Calculations on Al₂InAs₃(010) surface (Imm2) (12.4 Å thick) with PBEsol+D3(BJ) (remark: doubtful: it includes the strain energy of another functional's geometry) yield a surface energy of 1.0 J/m².
With LAK, we obtain for L12 Pd3Pt (Pm-3m) a volume of 16 Å³ per atom.
Calculations on ordered Hf₂.₅Zr₀.₅SiO₈ (I-4m2) with HSE06@PBE yield a calculated band gap of 6.0 eV.
With DFT-PBE, we obtain for AgCuBr₂ (P-4m2) a density of 5.073 g/cm³, a mean distance to the nearest neighbour of 2.548 Å, a mean distance from Ag to its 4 nearest neighbours of 2.727 Å and a mean distance from Cu to its 4 nearest neighbours of 2.489 Å.